HISS gives a thin film exposing the (001) face of Sc₅Si₂Te₂ (thickness: approx. 11 Å, indexing: ordered cell, substitution: La for outermost Sc) an E_vac − E_F of 2.25 eV. PBEsol predicts that a neutral vacancy on the germanium sublattice (V_Ge) (next to 3 Ge and 1 Si) in Ge₂Si in P-3m1, No. 164 (in the germanium-rich limit, using a cell of 24 atoms) (remark: doubtful) has an E_f of 2.30 eV. r2SCAN predicts that Ru substituting for Rh in Sc3Rh2In3 in P-62m (1 in 6) has an average DOS within approximately ±0.4 eV of the Fermi level of 0.601 states/eV per atom. HSE06 predicts that Zn substituting for Mg in MgScCo4B4 in P4/mmm (1 in 4) has a substitution energy of 0.67 eV.